Relaxed structures from a DFT study of Co on Al's site at the threading edge (a-type) dislocation in AlN (P63mc)

They can include metastable forms and reference structures, such as a clean host or a free molecule. Learned potentials proposed many of the starting structures, and made any amorphous part.

The defect in the dipole's cell (Al339CoN340, charge +2, net moment 2 μB), relaxed in r2SCAN:
680
Lattice="26.4386 0 -0.0002 1.6211 26.9622 -0.0001 0 0 9.9566" pbc="T T T"
Al 18.044 19.245 0.013
Al 23.254 19.187 0.012
Al 20.59 21.772 0.025
N 20.658 18.824 1.5
N 6.076 8.885 1.846
N 8.921 9.107 1.834
N 15.735 0.243 1.904
N 19.003 0.157 1.903
N 22.261 0.18 1.902
N 25.56 0.308 1.899
N 12.415 0.424 1.9
N 2.438 0.47 1.898
N 5.765 0.635 1.902
N 9.075 0.668 1.908
N 17.417 2.848 1.897
N 20.633 2.815 1.895
N 23.861 2.864 1.895
N 0.69 2.987 1.896
N 14.169 2.962 1.901
N 3.999 3.158 1.9
N 10.845 3.17 1.894
N 7.377 3.369 1.912
N 19.074 5.497 1.889
N 22.224 5.496 1.888
N 15.931 5.577 1.891
N 25.394 5.573 1.89
N 2.152 5.723 1.895
N 12.783 5.733 1.884
N 5.381 5.953 1.904
N 8.54 6.441 1.894
N 17.607 8.237 1.881
N 20.652 8.182 1.879
N 23.705 8.224 1.879
N 14.594 8.377 1.884
N 26.731 8.36 1.879
N 3.252 8.57 1.875
N 11.635 8.552 1.881
N 19.161 10.908 1.871
N 22.147 10.897 1.87
N 16.202 11.05 1.876
N 25.115 11.022 1.872
N 1.604 11.237 1.875
N 13.277 11.254 1.881
N 4.497 11.489 1.867
N 10.438 11.591 1.866
N 7.422 11.682 1.857
N 20.652 13.572 1.86
N 17.72 13.704 1.867
N 23.59 13.667 1.863
N 14.819 13.946 1.879
N 26.494 13.909 1.875
N 2.973 14.135 1.873
N 11.924 14.2 1.875
N 5.923 14.306 1.869
N 8.937 14.323 1.87
N 19.218 16.306 1.858
N 22.09 16.263 1.851
N 16.36 16.625 1.879
N 24.943 16.572 1.874
N 1.432 16.789 1.877
N 13.439 16.847 1.879
N 4.405 16.95 1.876
N 7.427 17.014 1.876
N 10.454 16.98 1.877
N 23.294 19.241 1.888
N 17.999 19.288 1.889
N 26.213 19.423 1.877
N 15.07 19.486 1.88
N 2.798 19.573 1.882
N 12.044 19.623 1.883
N 5.876 19.668 1.883
N 8.969 19.686 1.883
N 20.602 21.713 1.946
N 24.093 21.928 1.903
N 17.126 21.991 1.906
N 27.401 22.112 1.898
N 13.834 22.197 1.9
N 4.206 22.255 1.893
N 7.417 22.332 1.892
N 10.616 22.313 1.894
N 22.264 24.446 1.913
N 18.958 24.48 1.913
N 25.601 24.599 1.903
N 15.616 24.689 1.904
N 2.481 24.77 1.898
N 5.774 24.918 1.897
N 12.3 24.897 1.902
N 9.041 24.98 1.899
Al 22.07 18 2.416
Al 19.227 18.052 2.422
Al 15.778 2.049 2.479
Al 19.02 1.968 2.478
Al 22.255 1.988 2.477
Al 25.52 2.103 2.477
Al 12.491 2.203 2.484
Al 2.377 2.261 2.477
Al 5.718 2.443 2.477
Al 9.072 2.496 2.481
Al 17.485 4.647 2.479
Al 20.648 4.614 2.477
Al 23.826 4.661 2.477
Al 0.589 4.778 2.478
Al 14.335 4.755 2.485
Al 3.827 4.947 2.477
Al 7.16 5.192 2.474
Al 19.115 7.29 2.478
Al 22.192 7.288 2.477
Al 16.058 7.374 2.482
Al 25.262 7.366 2.478
Al 1.854 7.511 2.479
Al 13.043 7.523 2.49
Al 4.805 7.714 2.477
Al 10.036 7.785 2.486
Al 7.569 8.046 2.457
Al 17.643 10.024 2.478
Al 20.652 9.965 2.475
Al 23.667 10.01 2.475
Al 14.676 10.176 2.48
Al 26.645 10.154 2.476
Al 3.137 10.368 2.474
Al 11.736 10.387 2.475
Al 6.019 10.646 2.475
Al 8.904 10.8 2.478
Al 19.153 12.678 2.474
Al 22.147 12.665 2.473
Al 16.201 12.836 2.476
Al 25.11 12.803 2.474
Al 1.587 13.034 2.474
Al 13.287 13.064 2.475
Al 4.497 13.269 2.475
Al 7.431 13.43 2.478
Al 10.401 13.351 2.48
Al 20.645 15.312 2.48
Al 23.606 15.425 2.475
Al 17.696 15.469 2.477
Al 14.82 15.747 2.476
Al 26.484 15.701 2.474
Al 2.968 15.922 2.475
Al 11.908 15.98 2.479
Al 5.931 16.077 2.477
Al 8.931 16.096 2.478
Al 16.445 18.419 2.484
Al 24.844 18.357 2.481
Al 1.341 18.577 2.476
Al 13.509 18.635 2.478
Al 4.364 18.732 2.475
Al 7.426 18.795 2.475
Al 10.486 18.763 2.477
Al 22.527 20.941 2.47
Al 18.695 21.001 2.471
Al 25.837 21.181 2.471
Al 15.396 21.254 2.473
Al 2.633 21.351 2.473
Al 12.184 21.405 2.475
Al 5.831 21.452 2.474
Al 9.007 21.471 2.475
Al 20.608 23.584 2.477
Al 23.981 23.723 2.478
Al 17.232 23.787 2.479
Al 27.309 23.896 2.477
Al 4.161 24.042 2.475
Al 13.907 23.99 2.477
Al 7.417 24.124 2.475
Al 10.648 24.105 2.476
Al 18.979 26.31 2.478
Al 22.255 26.277 2.478
Al 25.561 26.399 2.478
Al 15.662 26.488 2.479
Al 2.436 26.56 2.477
Al 5.751 26.714 2.476
Al 12.319 26.701 2.477
Al 9.043 26.786 2.475
Al 11.32 4.814 2.574
N 7.532 8.02 4.322
N 6.021 10.626 4.348
N 8.896 10.771 4.332
N 20.641 15.313 4.348
N 23.61 15.415 4.35
N 22.049 17.994 4.277
N 19.265 18.059 4.287
N 19.019 1.984 4.387
N 22.256 2.006 4.385
N 15.771 2.073 4.388
N 25.52 2.126 4.384
N 2.377 2.29 4.386
N 12.472 2.251 4.391
N 5.723 2.474 4.395
N 9.079 2.532 4.402
N 20.648 4.624 4.378
N 17.484 4.656 4.379
N 23.824 4.673 4.378
N 0.584 4.793 4.379
N 14.321 4.773 4.382
N 11.189 4.935 4.357
N 3.817 4.962 4.384
N 7.147 5.203 4.395
N 19.113 7.29 4.37
N 22.189 7.29 4.369
N 16.058 7.367 4.372
N 25.257 7.364 4.368
N 1.842 7.499 4.366
N 13.05 7.508 4.369
N 4.784 7.69 4.36
N 10.062 7.694 4.371
N 17.636 10.015 4.365
N 20.65 9.961 4.363
N 23.67 10.003 4.362
N 26.652 10.137 4.363
N 14.666 10.157 4.368
N 3.146 10.345 4.364
N 11.725 10.352 4.374
N 19.145 12.672 4.357
N 22.149 12.661 4.356
N 16.187 12.82 4.363
N 25.122 12.788 4.359
N 1.602 13.011 4.364
N 13.271 13.037 4.37
N 4.51 13.25 4.359
N 10.386 13.327 4.357
N 7.435 13.412 4.351
N 17.692 15.463 4.354
N 14.811 15.724 4.368
N 26.493 15.68 4.363
N 2.976 15.906 4.365
N 11.899 15.962 4.366
N 5.937 16.066 4.362
N 8.929 16.085 4.363
N 24.836 18.329 4.36
N 16.462 18.396 4.369
N 1.334 18.568 4.372
N 13.518 18.625 4.374
N 4.362 18.729 4.372
N 7.427 18.794 4.371
N 10.49 18.759 4.372
N 22.445 20.899 4.419
N 18.751 20.983 4.415
N 25.8 21.185 4.399
N 15.424 21.259 4.398
N 2.619 21.362 4.387
N 12.196 21.414 4.386
N 5.828 21.464 4.382
N 9.011 21.481 4.381
N 20.602 23.614 4.398
N 23.968 23.73 4.397
N 17.236 23.803 4.398
N 27.301 23.917 4.39
N 13.911 24.012 4.392
N 4.16 24.066 4.387
N 7.42 24.145 4.386
N 10.651 24.125 4.387
N 18.973 26.333 4.394
N 22.256 26.295 4.394
N 25.559 26.421 4.39
N 15.656 26.519 4.392
N 2.436 26.589 4.388
N 5.755 26.744 4.39
N 12.318 26.732 4.394
N 9.046 26.813 4.392
Al 12.768 5.733 4.948
Al 5.348 5.954 4.949
Al 8.487 6.501 4.94
Al 22.102 16.249 4.949
Al 19.003 0.187 4.968
Al 22.268 0.213 4.967
Al 15.729 0.277 4.967
Al 25.564 0.339 4.966
Al 2.439 0.5 4.965
Al 12.407 0.46 4.964
Al 5.764 0.659 4.963
Al 9.068 0.687 4.964
Al 20.637 2.834 4.964
Al 17.42 2.866 4.964
Al 23.864 2.886 4.963
Al 0.687 3.01 4.962
Al 14.171 2.984 4.959
Al 3.991 3.179 4.961
Al 10.838 3.223 4.954
Al 7.365 3.385 4.96
Al 19.078 5.504 4.963
Al 22.225 5.505 4.961
Al 15.938 5.582 4.962
Al 25.388 5.582 4.959
Al 2.135 5.728 4.956
Al 17.608 8.231 4.965
Al 20.653 8.178 4.963
Al 23.705 8.219 4.962
Al 26.727 8.349 4.963
Al 14.598 8.368 4.967
Al 11.631 8.534 4.966
Al 3.241 8.553 4.964
Al 6.065 8.873 4.959
Al 8.903 9.069 4.958
Al 19.156 10.895 4.965
Al 22.151 10.884 4.964
Al 16.191 11.032 4.966
Al 25.125 11.003 4.964
Al 1.615 11.214 4.963
Al 13.264 11.231 4.966
Al 4.505 11.473 4.963
Al 10.414 11.565 4.967
Al 7.424 11.663 4.964
Al 20.65 13.553 4.967
Al 23.605 13.644 4.965
Al 17.705 13.682 4.967
Al 14.797 13.918 4.965
Al 26.515 13.88 4.963
Al 2.989 14.114 4.964
Al 11.901 14.176 4.968
Al 5.933 14.292 4.964
Al 8.93 14.311 4.965
Al 19.207 16.294 4.951
Al 24.967 16.536 4.967
Al 16.337 16.592 4.969
Al 1.446 16.769 4.968
Al 13.423 16.826 4.97
Al 4.414 16.938 4.968
Al 7.428 17.008 4.967
Al 10.446 16.97 4.968
Al 18.011 19.245 4.959
Al 23.298 19.179 4.952
Al 26.209 19.405 4.979
Al 15.075 19.471 4.979
Al 2.797 19.57 4.972
Al 12.045 19.619 4.972
Al 5.877 19.67 4.969
Al 8.969 19.687 4.969
Al 20.573 21.823 4.999
Al 17.119 22.02 4.99
Al 24.092 21.952 4.997
Al 27.401 22.133 4.975
Al 13.832 22.215 4.973
Al 4.207 22.273 4.969
Al 7.418 22.346 4.967
Al 10.614 22.326 4.969
Al 18.947 24.528 4.974
Al 22.27 24.491 4.974
Al 25.608 24.632 4.972
Al 15.606 24.722 4.972
Al 2.485 24.801 4.969
Al 5.777 24.942 4.967
Al 12.293 24.92 4.968
Al 9.039 24.999 4.966
Al 20.682 18.836 5.069
N 6.077 8.885 6.824
N 8.921 9.107 6.813
N 19.162 10.911 6.849
N 22.147 10.899 6.848
N 4.498 11.489 6.846
N 10.438 11.59 6.845
N 7.422 11.681 6.835
N 20.652 13.579 6.839
N 17.721 13.708 6.848
N 23.591 13.668 6.844
N 5.924 14.306 6.847
N 8.937 14.323 6.849
N 19.215 16.33 6.822
N 22.096 16.282 6.816
N 23.329 19.206 6.827
N 17.987 19.266 6.839
N 15.734 0.247 6.882
N 19.002 0.161 6.881
N 22.261 0.183 6.88
N 25.558 0.306 6.877
N 12.415 0.424 6.879
N 2.438 0.47 6.877
N 5.765 0.635 6.881
N 9.075 0.668 6.886
N 17.417 2.849 6.875
N 20.634 2.816 6.873
N 23.862 2.864 6.873
N 0.689 2.987 6.874
N 14.168 2.963 6.879
N 3.999 3.157 6.878
N 10.845 3.17 6.873
N 7.377 3.369 6.891
N 19.074 5.497 6.867
N 22.224 5.497 6.866
N 15.931 5.578 6.869
N 25.394 5.573 6.868
N 2.151 5.723 6.874
N 12.782 5.733 6.862
N 5.381 5.953 6.883
N 8.54 6.441 6.872
N 17.607 8.238 6.859
N 20.652 8.183 6.857
N 23.705 8.225 6.857
N 14.594 8.378 6.862
N 26.731 8.36 6.857
N 3.253 8.57 6.853
N 11.634 8.552 6.859
N 25.115 11.022 6.851
N 16.202 11.051 6.855
N 1.605 11.236 6.853
N 13.277 11.253 6.859
N 14.817 13.945 6.857
N 26.497 13.906 6.853
N 2.974 14.134 6.852
N 11.924 14.199 6.853
N 16.354 16.62 6.858
N 24.953 16.564 6.853
N 1.435 16.787 6.856
N 13.438 16.846 6.858
N 4.406 16.95 6.854
N 7.428 17.014 6.854
N 10.453 16.98 6.856
N 20.682 19.005 6.854
N 26.226 19.42 6.863
N 15.064 19.485 6.865
N 2.802 19.573 6.861
N 12.043 19.622 6.863
N 5.877 19.668 6.861
N 8.969 19.686 6.862
N 20.584 21.782 6.896
N 24.066 21.91 6.899
N 17.138 21.983 6.896
N 27.396 22.109 6.878
N 13.837 22.196 6.879
N 4.205 22.255 6.872
N 7.417 22.332 6.871
N 10.616 22.312 6.873
N 18.955 24.494 6.892
N 22.262 24.458 6.891
N 25.595 24.594 6.884
N 15.618 24.687 6.884
N 2.479 24.769 6.877
N 5.774 24.918 6.876
N 12.301 24.897 6.88
N 9.042 24.98 6.878
Al 7.569 8.046 7.435
Al 20.645 15.329 7.44
Al 23.601 15.431 7.446
Al 17.705 15.479 7.448
Al 22.07 18.016 7.418
Al 19.253 18.075 7.422
Al 24.848 18.352 7.449
Al 22.435 20.863 7.391
Al 18.745 20.963 7.414
Al 25.822 21.176 7.445
Al 15.404 21.251 7.449
Al 19.02 1.97 7.456
Al 22.256 1.989 7.456
Al 15.777 2.051 7.458
Al 25.519 2.102 7.456
Al 12.491 2.203 7.462
Al 2.377 2.261 7.456
Al 5.718 2.443 7.456
Al 9.072 2.496 7.46
Al 17.485 4.648 7.457
Al 20.649 4.615 7.455
Al 23.826 4.661 7.455
Al 0.589 4.778 7.456
Al 14.335 4.755 7.463
Al 3.827 4.947 7.455
Al 7.16 5.192 7.453
Al 19.115 7.291 7.456
Al 22.192 7.289 7.455
Al 16.058 7.375 7.46
Al 25.262 7.366 7.456
Al 1.854 7.511 7.458
Al 13.043 7.523 7.468
Al 4.805 7.714 7.455
Al 10.036 7.785 7.465
Al 17.644 10.026 7.455
Al 20.652 9.966 7.453
Al 23.666 10.011 7.453
Al 14.676 10.176 7.459
Al 26.645 10.154 7.454
Al 3.138 10.368 7.453
Al 11.736 10.387 7.454
Al 6.019 10.646 7.453
Al 8.904 10.8 7.456
Al 19.154 12.682 7.451
Al 22.145 12.669 7.45
Al 16.202 12.838 7.454
Al 25.111 12.804 7.451
Al 1.588 13.032 7.452
Al 13.287 13.063 7.453
Al 4.498 13.269 7.453
Al 7.431 13.43 7.456
Al 10.401 13.351 7.458
Al 14.82 15.745 7.455
Al 26.487 15.698 7.453
Al 2.97 15.921 7.453
Al 11.907 15.979 7.457
Al 5.932 16.077 7.455
Al 8.931 16.096 7.456
Al 16.452 18.417 7.451
Al 1.346 18.575 7.456
Al 13.508 18.634 7.457
Al 4.366 18.732 7.454
Al 7.426 18.795 7.454
Al 10.486 18.762 7.456
Al 2.63 21.35 7.451
Al 12.186 21.405 7.453
Al 5.83 21.452 7.452
Al 9.007 21.471 7.453
Al 20.604 23.599 7.46
Al 23.967 23.709 7.455
Al 17.239 23.781 7.457
Al 27.305 23.893 7.455
Al 4.16 24.042 7.454
Al 13.909 23.989 7.455
Al 7.416 24.124 7.454
Al 10.649 24.105 7.455
Al 18.977 26.316 7.458
Al 22.257 26.28 7.457
Al 25.558 26.396 7.456
Al 15.663 26.487 7.457
Al 2.435 26.559 7.455
Al 5.751 26.714 7.454
Al 12.319 26.701 7.455
Al 9.043 26.786 7.454
Al 11.321 4.814 7.553
N 11.189 4.934 9.335
N 19.113 7.289 9.348
N 22.19 7.289 9.347
N 16.057 7.366 9.35
N 25.257 7.363 9.346
N 1.842 7.499 9.344
N 13.05 7.508 9.348
N 4.783 7.69 9.338
N 10.062 7.694 9.35
N 7.531 8.02 9.3
N 17.635 10.013 9.343
N 20.65 9.959 9.341
N 23.67 10.001 9.34
N 26.652 10.138 9.342
N 14.666 10.157 9.346
N 3.145 10.345 9.342
N 6.021 10.626 9.326
N 8.896 10.771 9.31
N 19.143 12.666 9.335
N 22.151 12.655 9.333
N 16.187 12.82 9.341
N 25.121 12.79 9.337
N 1.6 13.012 9.343
N 13.271 13.038 9.348
N 4.509 13.251 9.337
N 10.386 13.328 9.335
N 7.434 13.412 9.33
N 20.64 15.29 9.315
N 23.595 15.422 9.327
N 17.703 15.464 9.331
N 14.818 15.726 9.348
N 26.484 15.682 9.344
N 2.973 15.906 9.344
N 11.902 15.962 9.344
N 5.935 16.066 9.34
N 8.929 16.085 9.341
N 19.284 18.014 9.315
N 22.028 17.965 9.306
N 24.79 18.332 9.344
N 16.501 18.395 9.348
N 7.427 18.794 9.35
N 19.019 1.982 9.365
N 22.256 2.005 9.364
N 15.772 2.071 9.367
N 25.519 2.125 9.362
N 12.473 2.25 9.369
N 2.377 2.289 9.365
N 5.723 2.474 9.374
N 9.079 2.532 9.381
N 20.648 4.623 9.356
N 17.484 4.655 9.358
N 23.824 4.673 9.356
N 0.584 4.792 9.357
N 14.322 4.772 9.36
N 3.817 4.962 9.362
N 7.147 5.203 9.373
N 11.725 10.352 9.352
N 1.32 18.566 9.352
N 13.53 18.622 9.353
N 4.357 18.729 9.351
N 10.494 18.758 9.351
N 18.78 20.947 9.383
N 22.404 20.856 9.378
N 25.798 21.182 9.373
N 15.427 21.255 9.374
N 2.617 21.361 9.364
N 12.198 21.413 9.364
N 5.828 21.463 9.36
N 9.012 21.481 9.36
N 20.604 23.587 9.395
N 23.962 23.724 9.374
N 17.242 23.795 9.376
N 27.3 23.915 9.368
N 13.912 24.01 9.371
N 4.159 24.065 9.365
N 7.42 24.144 9.364
N 10.652 24.124 9.366
N 18.975 26.326 9.375
N 22.255 26.29 9.374
N 25.558 26.419 9.367
N 15.658 26.516 9.371
N 2.436 26.588 9.366
N 5.755 26.743 9.368
N 12.319 26.731 9.372
N 9.046 26.812 9.37
Co 20.674 19.08 9.748
Al 19.004 0.184 9.946
Al 22.267 0.21 9.945
Al 15.731 0.273 9.945
Al 25.564 0.338 9.943
Al 2.439 0.5 9.943
Al 12.408 0.459 9.942
Al 5.764 0.658 9.942
Al 9.069 0.687 9.942
Al 20.637 2.833 9.943
Al 17.421 2.865 9.943
Al 23.863 2.885 9.941
Al 0.687 3.01 9.94
Al 14.171 2.983 9.937
Al 3.991 3.179 9.939
Al 10.839 3.222 9.933
Al 7.366 3.385 9.938
Al 19.078 5.503 9.941
Al 22.225 5.504 9.94
Al 15.938 5.581 9.94
Al 25.388 5.581 9.938
Al 2.134 5.728 9.934
Al 12.769 5.733 9.927
Al 5.348 5.954 9.927
Al 8.487 6.501 9.918
Al 17.608 8.229 9.943
Al 20.653 8.177 9.941
Al 23.705 8.218 9.941
Al 26.726 8.35 9.941
Al 14.598 8.368 9.946
Al 11.631 8.534 9.945
Al 3.241 8.553 9.942
Al 6.065 8.873 9.937
Al 8.903 9.069 9.936
Al 19.155 10.891 9.943
Al 22.152 10.88 9.942
Al 16.191 11.031 9.944
Al 25.124 11.004 9.941
Al 1.614 11.215 9.941
Al 13.264 11.232 9.945
Al 4.505 11.473 9.941
Al 10.414 11.565 9.946
Al 7.424 11.663 9.942
Al 20.65 13.539 9.942
Al 23.602 13.644 9.94
Al 17.706 13.68 9.941
Al 14.798 13.918 9.944
Al 26.513 13.882 9.942
Al 2.989 14.114 9.943
Al 11.902 14.176 9.946
Al 5.933 14.292 9.943
Al 8.93 14.311 9.943
Al 24.953 16.537 9.943
Al 16.349 16.59 9.945
Al 1.441 16.768 9.947
Al 13.427 16.825 9.949
Al 4.412 16.938 9.946
Al 7.428 17.007 9.945
Al 10.448 16.969 9.947
Al 26.189 19.402 9.95
Al 2.79 19.569 9.95
Al 12.051 19.617 9.95
Al 5.875 19.669 9.947
Al 8.97 19.686 9.947
Al 24.098 21.945 9.949
Al 13.833 22.212 9.95
Al 4.206 22.272 9.947
Al 7.418 22.345 9.945
Al 10.615 22.324 9.946
Al 25.607 24.63 9.948
Al 15.608 24.719 9.948
Al 2.484 24.8 9.947
Al 5.776 24.942 9.945
Al 12.294 24.919 9.946
Al 9.04 24.999 9.944
Al 22.075 16.222 9.953
Al 19.228 16.262 9.954
Al 15.092 19.467 9.951
Al 17.119 22.011 9.953
Al 27.401 22.131 9.95
Al 18.951 24.517 9.952
Al 22.268 24.482 9.952
